Computed values

r2SCAN+rVV10 run on Cs3NbCl8 (No. 186) finished: net moment = 0.00 μB per atom
r2SCAN+rVV10 run on Ba2P2TeO9 (No. 2) finished: net moment = 0.00 μB per atom
r²SCAN run on FeAl2B2 (No. 127) (remark: the magnetic order is undecided) finished: net moment = 0.00 μB per atom
r²SCAN run on Tc3P (No. 121) finished: net moment = 0.00 μB per atom
r²SCAN run on CaGe3 (No. 139) finished: net moment = 0.00 μB per atom
r2SCAN+rVV10 run on Ba2MgP2 (No. 36) finished: net moment = 0.00 μB per atom
r²SCAN run on Ag3ZrTe4 (No. 215) finished: net moment = 0.00 μB per atom
r2SCAN+U run on manganese(III) fluoride (MnF3) (No. 15) finished: net moment = 1.00 μB per atom
HSE06 run on γ-iron orthosilicate (No. 227) finished: net moment = 0.00 μB per atom
r²SCAN run on Ti2ReAl3 (P63/mmc) finished: net moment = 0.00 μB per atom
r2SCAN+rVV10 run on rock salt strontium sulfide (No. 225) finished: net moment = 0.00 μB per atom
r²SCAN run on Mn3Ni9Ga4 (No. 123) finished: net moment = 0.95 μB per atom
r²SCAN run on Mn2Ga3 (No. 139) finished: net moment = 0.00 μB per atom
r²SCAN run on Fe3Pt2 (I4/mmm) finished: net moment = 2.03 μB per atom
r²SCAN run on TiNb2C3 (No. 71) finished: net moment = 0.00 μB per atom
r²SCAN run on SrRhZn3 (No. 129) finished: net moment = 0.00 μB per atom